Compound  Space group  Case  Functional  Remark  Result
Cl1 H1 Li2  No. 166  (10-10) surface plane, 3.8 Å film  HSE06@PBE  -  ionization potential 6.3 eV
Co5 Ni4 Pd1  No. 156  Fe_Ni (site 2 of 4), 8.33% Fe  PBEsol  -  lattice constant a 2.502 Å; lattice constant c 20.13 Å; mean distance from the doped site to its 12 nearest neighbours 2.480 Å; change in volume per atom 0.139 %
ordered AlP0.25As0.5Sb0.25  No. 156  neutral V_As (site 1 of 2), 32-atom cell  HSE06+D3(BJ)  doubtful  net spin moment of the cell 0.500 μB; largest spin moment on one atom 0.058 μB
TiAl2GaO6  R3  -  WC  doubtful: it includes the strain energy of another functional's geometry  energy of mixing from TiAl3O6 and TiGa3O6 in the R3 structure 10.47 meV/atom
Co1 Ge2 Pd1  No. 31  -  PET-OMat-S (machine-learned potential)  -  bulk modulus 138 GPa
CuTaO3  R-3c  (11-20) surface, 5.2 Å film  PBEsol  -  electron affinity 3.7 eV
Al4As3P  Cm  -  PET-OMat-S (machine-learned potential)  -  shear modulus (Hill average) 41.69 GPa; Young's modulus (Hill average) 104.1 GPa; highest zone-centre vibration of the computed cell 397.9 cm⁻¹; energy of mixing from AlAs and AlP in the P63mc structure 5.519 meV/atom; Poisson's ratio (Hill average) 0.248; Vickers hardness (empirical estimate) 6.295 GPa
Ag3 Ge2 Na1 S6  No. 1  -  r2SCAN  doubtful  hole mass (harmonic mean over directions) 3.146 m_e